Calculations on Rb3Sb2Br9 [P-3m1] with r²SCAN+D4 yield a heat of formation of -1.3 eV per atom.

With vdW-DF-cx, we obtain for lanthanum oxysulfate (La$_2$O$_2$(SO$_4$)) [C2/c] a heat of formation of -2.8 eV per atom.